W (110), bare, Mo(C6H6)2 adsorbed on a full inhibitor layer of aniline (bound by aniline → C6H6N* + ½ H2; 2.7 per nm²), less one molecule per cell,, A = 1.48 nm², P = 10 Pa by transition-state theory on rev-vdW-DF2//r²SCAN+rVV10 (remark: not checked against measurements; a structure isn't fully relaxed; with estimated vibrations) → log10 of the equilibrium fractional coverage by the intact molecule, ignoring reactions (250 °C) -3.1
bare TiN(100), reaction C4H7O2* → C3H7* + CO2 at a full inhibitor layer of butanoic acid (bound by nPrCOOH → C4H7O2* + ½ H2; 5.6 per nm²), 1.78 nm² cell by transition-state theory on rev-vdW-DF2//r²SCAN+rVV10 (remark: r2SCAN+rVV10 missed its lab check on layers' densities and losses; a higher saddle may lie on the way; with estimated vibrations) → Arrhenius activation energy of the forward reaction (250 °C) 3.04 eV, log10 of the rate constant of the forward reaction in s⁻¹ (250 °C) -16.0, log10 of the reverse rate constant in s⁻¹ (250 °C) 7.1